According to LDA on r2SCAN+rVV10 geometries, a free-standing (100) film of 6 cation layers cut from polar orthorhombic (Pca21) Hf0.5Zr0.5O2 (polar axis c, Hf and Zr in alternate planes, with 1 × (3 O replaced by 2 N) on each face per 26 Å² cell) (remark: not checked against measurements) has a vacuum level (VL) offset of the +P face with respect to the −P face of -0.13 eV.

At the r2SCAN+rVV10 on r2SCAN geometries level, one impact of a neutral 5 eV O atom on rearranged a-Si<sub>3</sub>N<sub>4</sub> + F + NH system (normal incidence at 0 K, aimed 0.1 Å off the highest Si, the path missing an F 0.6 Å above the top by 0.69 Å and an Si 0.8 Å below the top by 0.10 Å, when the force on the projectile is largest) (remark: not checked against measurements; one trajectory, not a mean; a learned potential made the glass) shows a potential energy with respect to the substrate at rest and the projectile at infinite separation of 2.00 eV.

At the rev-vdW-DF2 level, the dissociation of adsorbed WBr into adsorbed W and Br on the Si-terminated (112) surface of tetragonal WSi<sub>2</sub> precovered with 14.5 Si per nm² (surface cell area 1.24 nm²) (remark: this method missed its lab check on clean surfaces' barriers; the surface itself rearranges; the layer rearranges into a lower form than its reference; the barrier may be too high, as the path starts above the reactants' lowest state; the search may have missed a lower arrangement of the layer) shows a forward activation barrier from the adsorbed reactant of 0.73 eV.

At the DD-PBE0 on HSE06 geometries level, the F<sub>i</sub>–Zn<sub>In</sub> pair in bixbyite indium oxide [Ia-3] (charge -1, spin 1/2, on the In site with 6 O at a mean 2.18 Å, about C1 symmetry, nucleus: Zn with 6 O at 2.01 to 2.28 Å, part of the defect, 2.01 Å from the atom with the most spin) shows a C<sub>Q</sub>(⁶⁷Zn) of -18.8 MHz and a spin density integrated over the atom's Voronoi cell of 0.000 electrons.

According to r2SCAN ΔSCF on r2SCAN+rVV10 geometries, a Si atom (bonded to 2 F and H, and to 3 Ru of the surface) of intact adsorbed SiF2 on (0001) surface of ruthenium with every fcc hollow occupied by one hydrogen atom (adsorbate coverage of 0.99 per nm²) (remark: not checked against measurements; a bond of the surface opens) has a XPS chemical shift of Si 2p3/2 vs. Si bonded to 2 F in SiF<sub>2</sub>(g) (adsorbate-free surface work function added) of -4.01 eV, an initial-state Si 2p3/2 binding energy shift (vs. Si bound to 2 F in gaseous SiF<sub>2</sub>, work function of the adsorbate-free surface added) of 0.13 eV and a final-state (FS) term of the Si 2p3/2 CLS (ref. Si bound to 2 F in SiF<sub>2</sub> gas, adsorbate-free surface WF added) of -4.14 eV.

According to r2SCAN + transition-state theory with a kT/h prefactor, a Si₂Ge-back-bonded Ge dangling bond near the interface of SiO<sub>2</sub> with strain-free Si<sub>0.5</sub>Ge<sub>0.5</sub>(001) (0.5 Å into the Si0.5Ge0.5 from interface 2, total charge 0, reaction: Ge-H + H2O → Ge-OH + H2) (remark: one path at one site in one model; not checked against measurements) has a log10 of the forward rate constant (s⁻¹) from the ZPE-corrected barrier at 125 °C of -12.9 and a log10 of the forward rate constant (s⁻¹) from the ZPE-corrected barrier at 400 °C of -2.1.

At the rev-vdW-DF2 level, an ordered monolayer of the alkyne C14H26 (C-H* + R-C≡CH → C-CH=CHR*, R = dodecyl) on diamond(111) with each outermost C atom bearing one H (grafting density 5.21 molecules/nm², 2 per simulation cell) shows a no. of gauche bonds in tails of 0 per cell, a mean number of adsorbate–substrate bonds of 1 per molecule and a mean bond length from the molecule's C to the surface's C of 1.53 Å.

According to r2SCAN+rVV10, a surface Zn atom (bonded to 3 O, and to O of the adsorbate; 1.4 Å below the adsorbate-free surface's top heavy atom) beside the adsorbed product of the step O-SnMe(NMe2)2* + H2O → O-SnMe(NMe2)(OH)* + HNMe2 (earlier: SnMe(NMe2)3 binds at O-H and loses NMe2 as HNMe2) on hydroxylated wurtzite ZnO(0001) (5.6 bridging OH/nm²) (adsorbate coverage of 0.92 per nm²) (remark: the slab has an unscreened polarization field; the product may have lower forms) has a smallest bond length d(Zn–O) of 1.94 Å, a largest bonded Zn–O distance of 1.98 Å and a bond length between surface Zn and adsorbate O of 2.05 Å.

According to rev-vdW-DF2, the reaction Al(N(CH3)2)2(iPr-amd)* → Al(N(CH3)2)2* + iPr-amd* on Al/Cu-terminated η2-CuAl(001) (axes b < c < a) (iPr-amd: N,N'-diisopropylacetamidinate) (remark: this method missed its lab check; DFT didn't follow the whole path) has a forward activation barrier from the adsorbed reactant of 1.24 eV and an E<sub>TS</sub> relative to the gas-phase reactant of -1.34 eV.

According to r²SCAN, a Ga atom (bonded to 4 O; 3.95 Å from the defect) at an O vacancy holding one H (charge +1; as H on metal; the missing O was bonded to 3 Ga; nearest metals Ga at 1.7 Å, Ga at 1.9 Å, Ga at 2.8 Å, Ga at 2.9 Å and Ga at 3.2 Å) in amorphous form of Ga<sub>2</sub>O<sub>3</sub> (remark: not checked against measurements; a learned potential made the glass; without the cell's charged background, about 0.2 eV higher per unit of positive charge; with the core hole its sign may differ) has an initial-state Ga 1s core-level shift (CLS) from the mean Ga binding energy in the defect-free film of 0.29 eV and an initial-state contribution to the Ga 1s binding energy shift, referenced to the same atom with no defect present of 0.15 eV.

At the optB88-vdW//rev-vdW-DF2 level, atomic H adsorbed on Al-terminated γ-TiAl(110) precovered with 7.3 I per nm² (surface cell area 1.37 nm²) (remark: the same calculation in rev-vdW-DF2 missed its lab check on clean surfaces; the surface itself rearranges; the layer rearranges into a lower form than its reference; an adsorbed state may be short-lived; the search may have missed a lower arrangement of the layer; may include a further rebuilding of the surface) shows a formation energy with H<sub>2</sub>(g) as the reference state of -0.90 eV and an E<sub>ads</sub> − E<sub>ads</sub>(clean surface), positive if weaker of -0.35 eV.

According to r2SCAN + T-matrix and Boltzmann transport, the point defect Cl<sub>N</sub> in BN (boron nitride) [F-43m] (charge state q = 0) (remark: this method missed its lab check) has a threshold defect concentration (10% decrease in lattice thermal conductivity κ<sub>lat</sub>, 300 K) of 3.9e+18 cm⁻³ and a threshold defect concentration (50% decrease in lattice thermal conductivity κ<sub>lat</sub>, 300 K) of 6.7e+19 cm⁻³.

According to r2SCAN+rVV10, a free-standing (001) slab of polar orthorhombic (Pca21) ZrO<sub>2</sub> with 6 cation layers (polar axis along c, 1×2 supercell (53 Å²) with 2 OH⁻ adsorbed on the positive surface and 2 H⁺ on the negative surface, 2 Sm substituting for Zr and 1 oxygen vacancy, dopants in the outermost cation layer of the positive polar surface) (remark: not checked against measurements; includes a lasting rearrangement of the host) has a dopant-induced mean bond-vector change of cation layer 1 (layers counted from the polarization's positive face) of 0.66 Å, a dopant-induced mean bond-vector change of cation layer 2 (layers counted from the polarization's positive face) of 0.24 Å, a dopant-induced mean bond-vector change of cation layer 3 (layers counted from the polarization's positive face) of 0.08 Å, a dopant-induced mean bond-vector change of cation layer 4 (layers counted from the polarization's positive face) of 0.03 Å, a dopant-induced mean bond-vector change of cation layer 5 (layers counted from the polarization's positive face) of 0.01 Å and a dopant-induced mean bond-vector change of cation layer 6 (layers counted from the polarization's positive face) of 0.01 Å.

At the ωB97M-V/C-PCM//B3LYP-D4 level, the aqueous cleavage of the Si-O bond of Si(SiH3)3-OH (a cluster model of silicon) by acid hydrolysis with H3O⁺ (3 extra explicit H2O, [etchant] = 1 M, associative pathway) (remark: this method missed its lab check; rough, as its top isn't a saddle; probably too high, as the hydronium must stay beside the bond) shows an activation free energy at 25 °C (largest rise from the reactants or any earlier minimum) of 68.3 kJ mol⁻¹ and a log10 k (Eyring, per bond, k in s⁻¹, 25 °C, 1 M etchant) of 0.8.

At the r²SCAN level, an O atom (bonded to 3 Zn; 3.13 Å from the defect) at an O vacancy with one H 3.8 Å away (charge -1; as H on metal; the missing O was bonded to 1 In, 1 Ga and 2 Zn; the metals nearest to the vacant site are Zn at 1.6 Å, In at 1.6 Å, Zn at 2.1 Å, Zn at 2.4 Å and Ga at 2.9 Å) in amorphous In-Ga-Zn oxide (In:Ga:Zn = 1:1:4) (remark: such values missed their lab check; a learned potential made the glass; it may ionize in a larger cell; metals trap two of the electrons, and in HSE06 such forms are almost never as stable as charge +1) shows a ¹⁷O QCC (C_Q) of 3.25 MHz and a quadrupole asymmetry parameter η of 0.69.

At the DD-RSH-CAM level, Be on Mo's site in 3R-MoS2 [R3m] (remark: a lower state may be missing) shows an E(0/1−) - E<sub>VBM</sub> of 0.29 eV, an E<sub>CBM</sub> - E(0/1−) of 1.03 eV, an E(1−/2−) - E<sub>VBM</sub> of 0.76 eV and an E<sub>CBM</sub> - E(1−/2−) of 0.56 eV.